r2SCAN+rVV10 predicts that SiMe2Cl2 adsorbed on fluorinated monoclinic HfO2(-111), with 18.3 F per nm² (intact molecule, surface coverage 0.76 nm^-2) (remark: the surface is metastable, as it has a lower form) has a shortest bond from adsorbate Cl to surface Hf of 3.26 angstrom and a largest Δd(Si-Cl) on adsorption of 0.048 angstrom.